Calculated properties

formula & case & theory & remark & result \\
\hline
AlMe2Cl adsorbed on bare MgO(100) & coverage 0.71 per nm², intact & ωB97M-V//r²SCAN+rVV10 & not checked against measurements; counts from the monomer, though the vapour can be largely dimers & adsorption energy, negative when adsorption is favourable -2.30 eV \\
Mo(N(CH3)2)4 adsorbed on Mo(110) precovered with 1.7 N(CH3)2 per nm² & supercell area of 1.75 nm² & optB88-vdW//rev-vdW-DF2 & the same calculation in rev-vdW-DF2 missed its lab check on clean surfaces & surface binding energy of the adsorbate, Eb (negative if bound) -3.69 eV \\
Ga(NMe2)3 adsorbed on bare wurtzite ZnO(10-10) & coverage 0.75 × 10¹⁴ cm⁻², molecular state & RPBE-D3//r²SCAN+rVV10 & not checked against measurements; counts from the monomer, though the vapour can be largely dimers & adsorption energy, negative when adsorption is favourable -3.37 eV \\
N2 on the Al-terminated (100) surface of RuAl & - & r²SCAN+rVV10//rev-vdW-DF2 & the same calculation in rev-vdW-DF2 missed its lab check & surface binding energy of the adsorbate, Eb (negative if bound) -0.71 eV; reaction energy of formation from gaseous NH3 and gaseous H2 1.28 eV \\
H2S adsorbed at the a-SiO2 surface with an F density of 4.1 per nm² & coverage 0.69 × 10¹⁴ cm⁻², molecular state & CCSD(T)-corrected RPA+rSE//r²SCAN+rVV10 & not checked against measurements; one small patch, and a learned potential made the glass; the surface is metastable, as it has a lower form & adsorption energy, negative when adsorption is favourable -0.25 eV \\
cyclo-CH2CH2CH2CH2CH2CH2 adsorption structure on Rh(111) & - & r²SCAN+rVV10//rev-vdW-DF2 & the same calculation in rev-vdW-DF2 missed its lab check; the slab's lower magnetic state isn't used & surface binding energy of the adsorbate, Eb (negative if bound) -0.93 eV; reaction energy of formation from gaseous CH4 and gaseous H2 3.41 eV \\
CH3NC(CH3)NCH2 adsorbed on Ru/Si-terminated CsCl-type RuSi(110) & - & RPBE//rev-vdW-DF2 & the same calculation in rev-vdW-DF2 missed its lab check & surface binding energy of the adsorbate, Eb (negative if bound) -1.00 eV; ΔEf (vs. CH4(g), NH3(g), H2(g)) 5.78 eV \\
TaF5 adsorbed on hydroxylated anatase TiO2(001), with 4.7 terminal OH per nm² & coverage 0.78 per nm², intact & HSE06-D3//r²SCAN+rVV10 & not checked against measurements; partly dissociated, with a bond stretched by over 18%; the real surface's reconstruction is left out; counts from the monomer, though the vapour can be largely dimers; a bond of the surface opens & adsorption energy, negative when adsorption is favourable -2.18 eV \\